Computed values

| compound | case | theory | remark | result |
|---|---|---|---|---|
| amorphous indium-zinc oxide (2:1 In:Zn) | O atom (bonded to 3 In; 2.73 Å from the defect) at an O vacancy (charge +2; the missing O was bonded to 3 In and 1 Zn; nearest metals Zn at 2.0 Å, In at 2.4 Å, In at 2.5 Å, In at 2.6 Å and In at 3.3 Å) | HSE06 on r2SCAN geometries | such values missed their lab check; a learned potential made the glass | ¹⁷O C_Q -5.27 MHz |
| amorphous gallium-zinc oxide (1:1 Ga:Zn) | O atom (bonded to 1 Ga and 3 Zn; 3.28 Å from the defect) at an O vacancy holding one H (charge -1; as H on metal; the missing O was bonded to 1 Ga and 3 Zn; nearest metals Zn at 1.7 Å, Zn at 1.9 Å, Ga at 2.2 Å, Zn at 2.6 Å and Ga at 3.2 Å) | r2SCAN | such values missed their lab check; a learned potential made the glass; metals trap two of the electrons; the sign means little, as η is near 1 | ¹⁷O C_Q 1.72 MHz; electric field gradient asymmetry parameter 0.97 |